LiCu3 (space group No. 139) (biaxially strained by -1.5% in the (110) plane, cell otherwise fixed) was studied in PET-MAD-S 1.6 (machine-learned potential), where its elastic strain energy equals 3.933 meV per atom and its half-trace of the in-plane stress tensor (compression negative) equals -3.783 GPa.

Within LDA, TlO4Cl (space group F-43m) (+2.25% biaxial strain in the (110) plane, other dimensions held) is found to have an elastic strain energy of 3.016 meV per atom and a half-trace of the in-plane stress tensor (compression negative) of 1.184 GPa.

Within PBE+D3, hexagonal Lu2O3 (-0.75% (0001) biaxial strain) is found to have an elastic strain energy of 1.270 meV per atom and a half-trace of the in-plane stress tensor (compression negative) of -2.121 GPa.

Within SevenNet-l3i5 (machine-learned potential), CoAg2Cu (space group No. 40) (-2% [010] uniaxial strain) is found to have an elastic strain energy of 1.226 meV per atom and a σ (uniaxial, tension positive) of -1.295 GPa.

anatase-type ZrO2 (-1% (001) biaxial strain) was studied in PBEsol, where its elastic strain energy equals 2.381 meV per atom and its half-trace of the in-plane stress tensor (compression negative) equals -2.517 GPa.

Within EAM (force field), Co4Ag (space group No. 5) (under +4.5% shear between [100] and [010]) is found to have an elastic strain energy of 3.753 meV per atom and a τ_shear of 2.118 GPa.

Within PBE, Mg6SeTe5 (space group No. 156) (under +1.8% shear between [1-100] and [0001]) is found to have an elastic strain energy of 0.370 meV per atom and a τ_shear of 0.199 GPa.

Within EAM (force field), NiAl3 (space group R-3m) (+1.5% biaxial strain in the (0001) plane, other dimensions held) is found to have an elastic strain energy of 4.346 meV per atom and a half-trace of the in-plane stress tensor (compression negative) of 3.074 GPa.